Formula	Case	Theory	Remark	0 K bond dissociation energy [eV]
gas-phase dissociation PhCOOH → C7H5O2 (SMILES [O]C(=O)c1ccccc1) + H	parent molecule: benzoic acid	ωB97M-V//ωB97X-D3(BJ)	not checked against measurements	4.69
gas-phase dissociation RhCp(NH3) → Rh(NH3) + Cp	-	r²SCAN-D4//ωB97X-D3(BJ)	not checked against measurements	3.51
gas-phase dissociation Si(NMe2)2(OiPr) → Si(NMe2)2 + OiPr	-	r²SCAN-D4//ωB97X-D3(BJ)	not checked against measurements	3.04
gas-phase dissociation HfF4(NHMe2) → HfF4 + HNMe2	-	PBE0-D3(BJ)//ωB97X-D3(BJ)	not checked against measurements	1.14
In–CF3 bond cleavage in gas-phase In(CF3)	-	CCSD(T)//ωB97X-D3(BJ)	not checked against measurements	2.47
gas-phase dissociation SiMe(NH2)2 → Si(NH2)2 + CH3	-	CCSD(T)//ωB97X-D3(BJ)	not checked against measurements	1.59
vapor-phase elimination of atomic Cl from IrCl(NH2) to give Ir(NH2)	-	CCSD(T)//ωB97X-D3(BJ)	not checked against measurements; a ground state's spin is unsure; spin-contaminated	3.90
vapor-phase elimination of atomic Br from PO2Br to give PO2	-	r²SCAN-D4//ωB97X-D3(BJ)	not checked against measurements	2.84
vapor-phase elimination of atomic O from InOF to give InF	-	ωB97M-V//ωB97X-D3(BJ)	not checked against measurements	1.88
the gas-phase dissociation iPrNH2 → NHiPr + H	parent molecule: isopropylamine	ωB97M-V//ωB97X-D3(BJ)	not checked against measurements	4.23
gas-phase dissociation Ga(acac) → Ga + acac	acac: acetylacetonato	ωB97M-V//ωB97X-D3(BJ)	not checked against measurements	4.29
vapor-phase elimination of atomic I from GeFI3 to give GeFI2	-	PBE0-D3(BJ)//ωB97X-D3(BJ)	not checked against measurements	2.40
the gas-phase dissociation MoCl5(NMe3) → MoCl5 + NMe3	-	ωB97M-V//ωB97X-D3(BJ)	not checked against measurements	0.89
gas-phase dissociation Co(MeCp)(CO)2 → Co(MeCp)(CO) + CO	-	r²SCAN-D4//ωB97X-D3(BJ)	not checked against measurements; the double hybrid and the other functionals disagree	2.01
vapor-phase elimination of atomic Cl from AlCl3(C2H4) to give AlCl2(C2H4)	-	PBE0-D3(BJ)//ωB97X-D3(BJ)	not checked against measurements	4.24
cleavage of the CN–CH2 bond in gas-phase CH2CN	parent molecule: cyanomethyl radical	CCSD(T)//ωB97X-D3(BJ)	not checked against measurements	5.81